We ran r²SCAN+rVV10 on La:ZrO₂ in the antipolar Pbca phase, 6.25 cation% La, with compensating V_O on 1.56% of O sites (Zr₃₀La₂O₆₃ SQS supercell, one configuration, matched to the polar phase's (111) plane at -3% biaxial strain, own lowest-energy orientation) and found that its volume per cation is 33.15 Å³ and its in-plane film stress, averaged over the two in-plane directions (tensile > 0) is -12.3 GPa.

When polar orthorhombic ZrO₂ whose cation sites are 3.12% La and 3.12% Sc, with 1.56% of the O sites vacant to compensate (stress-free, single Zr₃₀LaScO₆₃ special quasirandom structure, lowest-barrier path found without constraints for polarization reversal in 32 formula units) is calculated with r²SCAN+rVV10, the V/N_cation at the transition state is 34.26 Å³ and the computed E_gap (at the transition state) is 4.09 eV.

We ran r²SCAN+rVV10 on polar orthorhombic (Pca21) HfO₂ with Gd on 6.25% of the cation sites and compensating vacancies on 1.56% of the O sites ((111)-oriented film at -1% epitaxial strain, biaxial, one Hf₃₀Gd₂O₆₃ special quasirandom structure, uniform switching in which polar layers become spacers and vice versa) (remark: 4f levels left out) and found that its V/N_cation at the transition state is 33.26 Å³ and its computed E_gap (at the transition state) is 4.18 eV.

We ran r²SCAN+rVV10 on Li and P co-doped wurtzite AlN (4.17% and 4.17% of cation sites, respectively) (stress-free, single Al₄₄Li₂P₂N₄₈ special quasirandom structure, lowest-barrier path found without constraints for polarization reversal in 48 formula units) and found that its V/N_cation at the transition state is 20.96 Å³, its transition-state c/a ratio is 1.619 and its computed E_gap (at the transition state) is 3.39 eV.

When wurtzite GaN with Sr on 12.5% of the cation sites and Ge on 12.5% of the cation sites (stress-free, one quasi-random Ga36Sr6Ge6N48 cell, lowest unconstrained path found for polarization reversal in 48 formula units) is calculated with r²SCAN+rVV10, the V/N_cation at the transition state is 24.94 Å³, the transition-state c/a ratio is 1.625 and the computed E_gap (at the transition state) is 0.89 eV.

When Zn and Ge co-doped wurtzite AlN (4.17% and 4.17% of cation sites, respectively) (unstressed, one Al₄₄Zn₂Ge₂N₄₈ SQS, uniform polarity inversion across the flat-layer hexagonal state) is calculated with r²SCAN+rVV10, the V/N_cation at the transition state is 19.72 Å³, the transition-state c/a ratio is 1.294 and the computed E_gap (at the transition state) is 3.29 eV.

We ran r²SCAN+rVV10 on polar orthorhombic (Pca21) ZrO2 with Mg on 3.12% of the cation sites and Nb on 6.25% of the cation sites (stress-free, one quasi-random Zr29Nb2MgO64 cell, uniform polarization reversal with the polar and spacer layers swapping roles) (remark: the band's highest image may be no saddle; another path to the same state is lower) and found that its V/N_cation at the transition state is 36.50 Å³ and its computed E_gap (at the transition state) is 4.09 eV.

When polar orthorhombic (Pca21) ZrO₂ with Er on 6.25% of the cation sites and compensating vacancies on 1.56% of the O sites ((111)-oriented film at +2% epitaxial strain, biaxial, one Zr₃₀Er₂O₆₃ special quasirandom structure, uniform switching in which polar layers become spacers and vice versa) is calculated with r²SCAN+rVV10 (remark: 4f levels left out), the V/N_cation at the transition state is 34.77 Å³ and the computed E_gap (at the transition state) is 4.01 eV.

We ran r²SCAN+rVV10 on orthorhombic antipolar Hf₀.₅Zr₀.₅O₂ (space group No. 61, Pbca) containing gallium on 3.12% and phosphorus on 3.12% of its cation sites (zero pressure, one Hf₁₅Zr₁₅GaPO₆₄ SQS) and found that its volume per cation is 33.29 Å³.

We ran r²SCAN+rVV10 on cobalt-doped ZnO, hexagonal BN-like polymorph with planarity enforced, 4.17% cation-site doping (zero pressure, one Zn₄₆Co₂O₄₈ SQS) and found that its volume per cation is 22.40 Å³, its c/a ratio is 1.301 and its net spin magnetization per simulation cell (FM initial moments) is 6 μB.

When cubic zinc-blende AlN with 4.17% of the cations substituted by B and 4.17% by La (zero pressure, one Al₄₄B₂La₂N₄₈ SQS) is calculated with r²SCAN+rVV10, the volume per cation is 21.08 Å³.

When polar o-phase (Pca21) ZrO₂ containing uncompensated O vacancies at a site concentration of 3.12% ((111) thin film, ε_biaxial = -2%, Zr₃₂O₆₂ supercell, coherent switching via Pbcm with oxygen passing through the cation layers) is calculated with r²SCAN+rVV10, the V/N_cation at the transition state is 32.27 Å³ and the computed E_gap (at the transition state) is 1.92 eV.